{"compound": "AsGa", "system": "Sn on the Ga site complexed with a vacant As site, charge +1, spin 1/2, about Cs symmetry, nucleus: As with 3 Ga at 2.44 to 2.46 Å and 1 Sn at 2.73 Å, 5.99 Å from the atom with the most spin", "method": "r2SCAN on HSE06 geometries", "remark": "this charge is never the stable one", "quadrupole coupling constant e²qQ/h of ⁷⁵As [MHz]": 23.6, "Voronoi spin population of the atom [electrons]": 0.083}